amorphous SiO₂ with 4.1 OH/nm², reaction O-H* + Ru(EtCp)2 → O-Ru(EtCp)* + EtCpH (Ru(EtCp)2 = bis(ethylcyclopentadienyl)ruthenium) at a full inhibitor layer of acetic acid (bound by AcOH + OH* → C2H3O2* + H2O; 3.4 per nm²), less one molecule per cell,, simulation cell cross-section 1.45 nm² by r2SCAN+rVV10 (remark: one patch of a glass that a learned potential made; the slab has a lower form) → Bader charge on the reacting O atom in the transition state -1.57 e, Bader charge on the reacting H atom in the transition state 0.25 e, Bader charge on the reacting Ru atom in the transition state 0.80 e, Bader charge on the reacting C atom in the transition state -0.13 e